{"compound": "rock-salt tin arsenide", "space_group": "Fm3̄m, cubic", "method": "r2SCAN+rVV10", "enthalpy of formation [eV/atom]": -0.09}
{"compound": "half-Heusler yttrium platinum antimonide", "method": "r2SCAN+rVV10", "enthalpy of formation [eV/atom]": -1.34}
{"compound": "GaTl₃F₆", "space_group": "Fm3̄m, cubic", "method": "r2SCAN", "enthalpy of formation [eV/atom]": -2.33}
{"compound": "ZnKSb", "space_group": "P6₃/mmc, hexagonal", "method": "r2SCAN+rVV10", "enthalpy of formation [eV/atom]": -0.50}
{"compound": "LuAgCs₂Br₆", "space_group": "Fm3̄m, cubic", "method": "r2SCAN+rVV10", "enthalpy of formation [eV/atom]": -1.80}
{"compound": "TaAg₂CsSe₄", "space_group": "Ama2, orthorhombic", "method": "r2SCAN+rVV10", "enthalpy of formation [eV/atom]": -0.80}
{"compound": "LuPt2Si", "space_group": "Pnma", "method": "r2SCAN", "enthalpy of formation [eV/atom]": -1.24}
{"compound": "Pt₃Sc₂Si₂", "space_group": "Pbam, orthorhombic", "method": "r2SCAN", "enthalpy of formation [eV/atom]": -1.27}
{"compound": "ZnTe (zinc telluride)", "space_group": "F4̄3m, cubic", "method": "r2SCAN+rVV10", "enthalpy of formation [eV/atom]": -0.53, "observed": "formation enthalpy -30 kcal/mol (298 K)"}
{"compound": "ThRhSb", "space_group": "F-43m", "method": "r2SCAN+rVV10", "enthalpy of formation [eV/atom]": -1.16}
{"compound": "Hg3ZnTe4", "space_group": "P-43m", "method": "r2SCAN+rVV10", "enthalpy of formation [eV/atom]": -0.25}
{"compound": "BiSr₂I", "space_group": "R3̄m, rhombohedral", "method": "r2SCAN+rVV10", "enthalpy of formation [eV/atom]": -1.47}
{"compound": "PtCd", "space_group": "P4/mmm", "method": "r2SCAN", "enthalpy of formation [eV/atom]": -0.40}
{"compound": "BeTl₂SiTe₄", "space_group": "I4̄2m, tetragonal", "method": "r2SCAN+rVV10", "enthalpy of formation [eV/atom]": -0.30}
{"compound": "AgYS₂", "space_group": "P3m1, trigonal", "method": "r2SCAN", "enthalpy of formation [eV/atom]": -1.56}
{"compound": "K₃CoF₆ (potassium hexafluorocobaltate(III))", "space_group": "Fm3̄m, cubic", "method": "r2SCAN", "enthalpy of formation [eV/atom]": -2.75}